bare Co(0001) surface, In atom (in C2H6In; bonded to 2 C, and to 2 Co of the surface) of the adsorbed product of the step InMe3 → InMe2* + Me*, coverage 1.19 per nm² by PBEsol ΔSCF on r2SCAN+rVV10 geometries (remark: not checked against measurements; the product may have lower forms) → core-level In 3d5/2 binding-energy shift (relative to In bonded to 3 C in gaseous InMe3, after adding the adsorbate-free surface's work function) -1.80 eV
bare m-ZrO2(-111) surface, In atom (bonded to 3 C, and to O of the surface) of intact adsorbed InMe3, coverage 0.75 per nm² by HSE06 ΔSCF on r2SCAN+rVV10 geometries (remark: not checked against measurements) → core-level In 3d5/2 binding-energy shift (relative to In bonded to 3 C in gaseous InMe3) -1.69 eV
bare Cu(111) surface, In atom (bonded to 3 Cl, and to 3 Cu of the surface) of intact adsorbed InCl3, coverage 1.14 per nm² by PBEsol ΔSCF on r2SCAN+rVV10 geometries (remark: not checked against measurements; at best metastable, as a reacted form is lower) → core-level In 3d5/2 binding-energy shift (relative to In bonded to 3 Cl in gaseous InCl3, after adding the adsorbate-free surface's work function) -4.01 eV
hydroxylated wz-ZnO(0001) (5.6 μ-OH nm⁻²), In atom (in C6H15InN; bonded to 2 C, and to 2 O of the surface) of the adsorbed product of the step O-H* + InMe2(dmp) → O-InMe(dmp)* + CH4 (dmp = 3-dimethylaminopropyl), coverage 0.92 per nm² by r2SCAN ΔSCF on r2SCAN+rVV10 geometries (remark: not checked against measurements; the slab has an unscreened polarization field; the product may have lower forms) → core-level In 3d5/2 binding-energy shift (relative to In bonded to 3 C and N in gaseous InMe2(dmp)) -1.79 eV, initial-state part of the In 3d5/2 shift (relative to In bonded to 3 C and N in gaseous InMe2(dmp)) -0.83 eV, final-state (screening) part of the In 3d5/2 shift (relative to In bonded to 3 C and N in gaseous InMe2(dmp)) -0.96 eV